Simulation summary

Calculations on the short-circuited ZrN(111)/wz-Zn0.67Mg0.33O(0001)/ZrN(111) heterostructure with each electrode terminated by its Zr plane (8 cation planes thick, ordered alloy with zigzag chains of the rarer cation, rock-salt ZrN strained to fit the film, single domain, planes counted from the interface that the polarization points away from) with r2SCAN+rVV10 (remark: not checked against measurements; an interface reacted) yield a plane-resolved DOS at E = EF in cation plane no. 1 of 0.11 per eV per cation, a plane-resolved DOS at E = EF in cation plane no. 2 of 0.0087 per eV per cation, a plane-resolved DOS at E = EF in cation plane no. 3 of 0.0021 per eV per cation, a plane-resolved DOS at E = EF in cation plane no. 4 of 0.0034 per eV per cation, a plane-resolved DOS at E = EF in cation plane no. 5 of 0.0045 per eV per cation and a plane-resolved DOS at E = EF in cation plane no. 6 of 0.0050 per eV per cation.
With r2SCAN+rVV10, we obtain for a shorted capacitor of wurtzite Al0.67Sc0.33N (0001) between Ti-ended TiN(111) electrodes (8 cation planes thick, ordered alloy with zigzag chains of the rarer cation, rock-salt TiN strained to fit the film, single domain, with Ga in place of all the outermost cations at its top interface, polarized away from the top interface, planes counted from the interface that the polarization points away from) (remark: not checked against measurements; the electrode is strained by up to 5.6%; an interface reacted) a plane-resolved DOS at E = EF in cation plane no. 1 of 0.056 per eV per cation, a plane-resolved DOS at E = EF in cation plane no. 2 of 0.028 per eV per cation, a plane-resolved DOS at E = EF in cation plane no. 3 of 0.012 per eV per cation, a plane-resolved DOS at E = EF in cation plane no. 4 of 0.0025 per eV per cation, a plane-resolved DOS at E = EF in cation plane no. 5 of 0.00052 per eV per cation and a plane-resolved DOS at E = EF in cation plane no. 6 of 0.0010 per eV per cation.
With r2SCAN+rVV10, we obtain for an orthorhombic (Pca2_1) HfO2(001) ferroelectric capacitor with Zr(0001) electrodes at zero bias (8 cation planes thick, hcp Zr strained to fit the film, abrupt single-domain model, polarization counted from cubic fluorite, planes counted from the interface that the polarization points away from) (remark: not checked against measurements; the electrode is strained by up to 7.1%; an electrode reconstructed) a plane-resolved DOS at E = EF in cation plane no. 1 of 0.15 per eV per cation, a plane-resolved DOS at E = EF in cation plane no. 2 of 0.0090 per eV per cation, a plane-resolved DOS at E = EF in cation plane no. 3 of 0.00085 per eV per cation, a plane-resolved DOS at E = EF in cation plane no. 4 of 0.00010 per eV per cation, a plane-resolved DOS at E = EF in cation plane no. 5 of 0.00015 per eV per cation and a plane-resolved DOS at E = EF in cation plane no. 6 of 0.0017 per eV per cation.
With r2SCAN+rVV10, we obtain for a shorted capacitor of wurtzite Ga0.67Sc0.33N (0001) between Cu(111) electrodes (8 cation planes thick, ordered alloy with zigzag chains of the rarer cation, fcc Cu strained to fit the film, abrupt single-domain model, planes counted from the interface that the polarization points away from) (remark: not checked against measurements) a plane-resolved DOS at E = EF in cation plane no. 1 of 0.027 per eV per cation, a plane-resolved DOS at E = EF in cation plane no. 2 of 0.0048 per eV per cation, a plane-resolved DOS at E = EF in cation plane no. 3 of 0.00056 per eV per cation, a plane-resolved DOS at E = EF in cation plane no. 4 of 0.00014 per eV per cation, a plane-resolved DOS at E = EF in cation plane no. 5 of 0.00047 per eV per cation and a plane-resolved DOS at E = EF in cation plane no. 6 of 0.0033 per eV per cation.
With r2SCAN+rVV10, we obtain for a w-AlN(0001) parallel-plate capacitor (RuAl(110) plates, shorted, V = 0) (8 cation planes thick, CsCl-type RuAl strained to fit the film, abrupt single-domain model, polarized from bottom to top, with one N vacancy in the outermost layer at the bottom interface, one per 83 Å², neutral cell, planes counted from the interface that the polarization points away from) (remark: not checked against measurements; the electrode is strained by up to 6.2%; an electrode reconstructed) a plane-resolved DOS at E = EF in cation plane no. 1 of 0.0083 per eV per cation, a plane-resolved DOS at E = EF in cation plane no. 2 of 0.00055 per eV per cation, a plane-resolved DOS at E = EF in cation plane no. 3 of 6.1e-05 per eV per cation, a plane-resolved DOS at E = EF in cation plane no. 4 of 1.3e-05 per eV per cation, a plane-resolved DOS at E = EF in cation plane no. 5 of 6.1e-05 per eV per cation and a plane-resolved DOS at E = EF in cation plane no. 6 of 0.00052 per eV per cation.
With r2SCAN+rVV10, we obtain for a ferroelectric Pca2_1 Hf0.5Zr0.5O2(001) film sandwiched between Ti-terminated TiN(111) electrodes under short-circuit conditions (8 cation planes thick, ordered alloy, rock-salt TiN strained to fit the film, abrupt single-domain model, polarization counted from cubic fluorite, with 1/2 O removed and 1/2 N added for each outermost cation at its top interface, polarized toward the top interface, planes counted from the interface that the polarization points away from) (remark: not checked against measurements; the film became distorted at an interface) a plane-resolved DOS at E = EF in cation plane no. 1 of 0.22 per eV per cation, a plane-resolved DOS at E = EF in cation plane no. 2 of 0.013 per eV per cation, a plane-resolved DOS at E = EF in cation plane no. 3 of 0.0017 per eV per cation, a plane-resolved DOS at E = EF in cation plane no. 4 of 0.00020 per eV per cation, a plane-resolved DOS at E = EF in cation plane no. 5 of 0.00049 per eV per cation and a plane-resolved DOS at E = EF in cation plane no. 6 of 0.0064 per eV per cation.
With r2SCAN+rVV10, we obtain for a HfN(110)/FE-Hf0.5Zr0.5O2(001) (Pca2_1)/HfN(110) junction at zero bias (short circuit) (8 cation planes thick, ordered alloy, rock-salt HfN strained to fit the film, abrupt single-domain model, polarization counted from cubic fluorite, planes counted from the interface that the polarization points away from) (remark: not checked against measurements; the electrode is strained by up to 5.1%) a plane-resolved DOS at E = EF in cation plane no. 1 of 0.13 per eV per cation, a plane-resolved DOS at E = EF in cation plane no. 2 of 0.0064 per eV per cation, a plane-resolved DOS at E = EF in cation plane no. 3 of 0.00083 per eV per cation, a plane-resolved DOS at E = EF in cation plane no. 4 of 0.00048 per eV per cation, a plane-resolved DOS at E = EF in cation plane no. 5 of 0.0032 per eV per cation and a plane-resolved DOS at E = EF in cation plane no. 6 of 0.029 per eV per cation.
Calculations on a zero-bias (short-circuit) wurtzite GaN(0001) capacitor with two SrO-terminated SrVO3(001) contacts (8 cation planes thick, cubic perovskite SrVO3 strained to fit the film, abrupt single-domain model, planes counted from the interface that the polarization points away from) with r2SCAN+rVV10 (remark: not checked against measurements; an electrode reconstructed) yield a plane-resolved DOS at E = EF in cation plane no. 1 of 0.085 per eV per cation, a plane-resolved DOS at E = EF in cation plane no. 2 of 0.013 per eV per cation, a plane-resolved DOS at E = EF in cation plane no. 3 of 0.0014 per eV per cation, a plane-resolved DOS at E = EF in cation plane no. 4 of 0.00052 per eV per cation, a plane-resolved DOS at E = EF in cation plane no. 5 of 0.0015 per eV per cation and a plane-resolved DOS at E = EF in cation plane no. 6 of 0.0062 per eV per cation.
Calculations on a w-AlN(0001) parallel-plate capacitor (IrAl(110) plates, shorted, V = 0) (8 cation planes thick, CsCl-type IrAl strained to fit the film, abrupt single-domain model, polarized from bottom to top, with one N moved from the film's outermost layer into the electrode at the bottom interface, one per 83 Å², neutral cell, planes counted from the interface that the polarization points away from) with r2SCAN+rVV10 (remark: not checked against measurements; the electrode is strained by up to 5.8%; an electrode reconstructed; the defect may be spread over several sites) yield a plane-resolved DOS at E = EF in cation plane no. 1 of 0.0097 per eV per cation, a plane-resolved DOS at E = EF in cation plane no. 2 of 0.0010 per eV per cation, a plane-resolved DOS at E = EF in cation plane no. 3 of 9.7e-05 per eV per cation and a plane-resolved DOS at E = EF in cation plane no. 4 of 1.5e-05 per eV per cation.
Calculations on an orthorhombic (Pca2_1) HfO2(001) ferroelectric capacitor with Mo(110) electrodes at zero bias (8 cation planes thick, bcc Mo strained to fit the film, abrupt single-domain model, polarization counted from cubic fluorite, with 1/2 N added for each outermost cation at its top interface, polarized toward the top interface, planes counted from the interface that the polarization points away from) with r2SCAN+rVV10 (remark: not checked against measurements) yield a plane-resolved DOS at E = EF in cation plane no. 1 of 0.11 per eV per cation, a plane-resolved DOS at E = EF in cation plane no. 2 of 0.0059 per eV per cation, a plane-resolved DOS at E = EF in cation plane no. 3 of 0.00033 per eV per cation, a plane-resolved DOS at E = EF in cation plane no. 4 of 2.4e-05 per eV per cation, a plane-resolved DOS at E = EF in cation plane no. 5 of 4.2e-05 per eV per cation and a plane-resolved DOS at E = EF in cation plane no. 6 of 0.00054 per eV per cation.
Calculations on a short-circuited Mo(110)/wurtzite Al0.67Sc0.33N(0001)/Mo(110) capacitor (8 cation planes thick, ordered alloy with zigzag chains of the rarer cation, bcc Mo strained to fit the film, abrupt single-domain model, with Pt in place of the metal of the electrode's first plane at its top interface, polarized toward the top interface, planes counted from the interface that the polarization points away from) with r2SCAN+rVV10 (remark: not checked against measurements; an electrode reconstructed) yield a plane-resolved DOS at E = EF in cation plane no. 1 of 0.042 per eV per cation, a plane-resolved DOS at E = EF in cation plane no. 2 of 0.0043 per eV per cation, a plane-resolved DOS at E = EF in cation plane no. 3 of 0.00057 per eV per cation, a plane-resolved DOS at E = EF in cation plane no. 4 of 8.8e-05 per eV per cation, a plane-resolved DOS at E = EF in cation plane no. 5 of 0.00027 per eV per cation and a plane-resolved DOS at E = EF in cation plane no. 6 of 0.0012 per eV per cation.
With r2SCAN+rVV10, we obtain for the short-circuited IrAl(001)/wz-Zn0.67Mg0.33O(0001)/IrAl(001) heterostructure with each electrode terminated by its Ir plane (8 cation planes thick, ordered alloy with zigzag chains of the rarer cation, CsCl-type IrAl strained to fit the film, abrupt single-domain model, planes counted from the interface that the polarization points away from) (remark: not checked against measurements; the electrode is strained by up to 6.2%) a plane-resolved DOS at E = EF in cation plane no. 1 of 0.012 per eV per cation, a plane-resolved DOS at E = EF in cation plane no. 2 of 0.00062 per eV per cation, a plane-resolved DOS at E = EF in cation plane no. 3 of 8.5e-05 per eV per cation, a plane-resolved DOS at E = EF in cation plane no. 4 of 2.2e-05 per eV per cation, a plane-resolved DOS at E = EF in cation plane no. 5 of 5.3e-05 per eV per cation and a plane-resolved DOS at E = EF in cation plane no. 6 of 0.0011 per eV per cation.
Calculations on a ferroelectric Pca2_1 HfO2(001) film sandwiched between Ti-terminated TiN(111) electrodes under short-circuit conditions (8 cation planes thick, rock-salt TiN strained to fit the film, abrupt single-domain model, polarization counted from cubic fluorite, with 1/2 O added for each outermost cation at its top interface, polarized away from the top interface, planes counted from the interface that the polarization points away from) with r2SCAN+rVV10 (remark: not checked against measurements) yield a plane-resolved DOS at E = EF in cation plane no. 1 of 0.074 per eV per cation, a plane-resolved DOS at E = EF in cation plane no. 2 of 0.0048 per eV per cation, a plane-resolved DOS at E = EF in cation plane no. 3 of 0.00041 per eV per cation, a plane-resolved DOS at E = EF in cation plane no. 4 of 5.3e-05 per eV per cation, a plane-resolved DOS at E = EF in cation plane no. 5 of 0.00011 per eV per cation and a plane-resolved DOS at E = EF in cation plane no. 6 of 0.0014 per eV per cation.
With r2SCAN+rVV10, we obtain for a shorted ferroelectric capacitor with P4mm PbZr0.5Ti0.5O3(001) meeting the terminal Ir plane of IrAl(001) at both interfaces (16 cation planes thick, ending in (Zr,Ti)O2 below and PbO above, ordered alloy, CsCl-type IrAl strained to fit the film, abrupt single-domain model, polarized away from the top interface, planes counted from the interface that the polarization points away from) (remark: not checked against measurements; the electrode is strained by up to 5.7%) a plane-resolved DOS at E = EF in cation plane no. 1 of 0.17 per eV per cation, a plane-resolved DOS at E = EF in cation plane no. 2 of 0.033 per eV per cation, a plane-resolved DOS at E = EF in cation plane no. 3 of 0.0088 per eV per cation, a plane-resolved DOS at E = EF in cation plane no. 4 of 0.0012 per eV per cation, a plane-resolved DOS at E = EF in cation plane no. 5 of 0.00060 per eV per cation and a plane-resolved DOS at E = EF in cation plane no. 6 of 4.5e-05 per eV per cation.
Calculations on a short-circuited Pt(111)/wurtzite Al0.67Sc0.33N(0001)/Pt(111) capacitor (8 cation planes thick, ordered alloy with zigzag chains of the rarer cation, fcc Pt strained to fit the film, abrupt single-domain model, with Ta in place of the metal of the electrode's first plane at its top interface, polarized away from the top interface, planes counted from the interface that the polarization points away from) with r2SCAN+rVV10 (remark: not checked against measurements; an electrode reconstructed) yield a plane-resolved DOS at E = EF in cation plane no. 1 of 0.041 per eV per cation, a plane-resolved DOS at E = EF in cation plane no. 2 of 0.0052 per eV per cation, a plane-resolved DOS at E = EF in cation plane no. 3 of 0.00051 per eV per cation, a plane-resolved DOS at E = EF in cation plane no. 4 of 6.8e-05 per eV per cation, a plane-resolved DOS at E = EF in cation plane no. 5 of 0.00023 per eV per cation and a plane-resolved DOS at E = EF in cation plane no. 6 of 0.00056 per eV per cation.
With r2SCAN+rVV10, we obtain for an MFM capacitor at 0 V (ferroelectric: Pca21 HfO2 (001), both electrodes: Si-terminated WSi2 (001)) (8 cation planes thick, tetragonal WSi2 strained to fit the film, abrupt single-domain model, polarization counted from cubic fluorite, polarized from bottom to top, with one O moved from the film's outermost layer into the electrode at the bottom interface, one per 52 Å², neutral cell, planes counted from the interface that the polarization points away from) (remark: not checked against measurements) a plane-resolved DOS at E = EF in cation plane no. 1 of 0.047 per eV per cation, a plane-resolved DOS at E = EF in cation plane no. 2 of 0.0014 per eV per cation, a plane-resolved DOS at E = EF in cation plane no. 3 of 9.4e-05 per eV per cation, a plane-resolved DOS at E = EF in cation plane no. 4 of 9.3e-06 per eV per cation, a plane-resolved DOS at E = EF in cation plane no. 5 of 2.5e-05 per eV per cation and a plane-resolved DOS at E = EF in cation plane no. 6 of 0.00032 per eV per cation.